We ran DFT (r2SCAN) on a Ga atom (bonded to 4 O; 3.38 Å from the defect) at interstitial H (charge -1; as H on metal; nearest metals Zn at 1.7 Å, In at 2.0 Å, Zn at 2.1 Å, Ga at 2.7 Å and Ga at 3.4 Å) in amorphous InGaZnO$_4$ generated with a cooling rate of 270 K/ps (remark: not checked against measurements; a learned potential made the glass; usually not the lowest form at this charge; without the cell's charged background, about 0.2 eV higher per unit of positive charge; with the core hole its sign may differ) and found that its initial-state ΔBE(Ga 1s) vs. the Ga mean in the defect-free film is -0.23 eV and its initial-state gallium 1s core-electron binding energy minus that of the same atom without the defect is -0.03 eV.